TiBrClI (P21/m); N12 (remark: doubtful: it includes the strain energy of another functional's geometry); formation energy from the elements -1.17 eV/atom
CoPtCu (P4mm); DFT-r2SCAN; formation energy from the elements -0.06 eV/atom